{"compound": "C₇H₁₁NO₅", "space_group": "P-1", "system": "-1% uniaxial strain along [010]", "method": "r2SCAN+D3(BJ)", "longest center-to-vertex distance in the C coordination polyhedron [Å]": 1.400, "average transverse strain [%]": 0.392}